Computed values

(101)-oriented alpha-cristobalite SiO₂ with 4.9 Q3 Si-OH surface sites per nm², band of the torsion of OH bonded to Si (one mode per cell) at the reacting site before the step Hf-O-H* + InMe3 → Hf-O-InMe2* + CH4 (earlier: HfCl4 binds at O-H and loses Cl as HCl, then H2O replaces the grafted group's Cl with OH, releasing HCl (three times)), cell area 1.6 nm²; r²SCAN+rVV10 (remark: such values missed their lab check in r2SCAN+rVV10); ω_harm 813 cm^-1